DFT results

| formula | symmetry | method | volume [Å³ per atom] |
|---|---|---|---|
| Ca3Ag7Ge4 | C2/m, monoclinic | r²SCAN | 20.3 |